ZrPtPdZn (Imm2, No. 44), same cell size and shape as ZrPtNiZn | r2SCAN (remark: without LO-TO splitting) | highest-frequency Γ mode without LO–TO splitting 215 cm^-1